We ran G0W0 from r2SCAN on rhombohedral antimony(III) telluride and found that its computed G0W0 band gap is 0.50 eV. When it is measured, the band gap is 0.3 eV (300 K). We ran G0W0 from r2SCAN on BiVWO7 (P-1, #2) and found that its computed G0W0 band gap is 3.27 eV.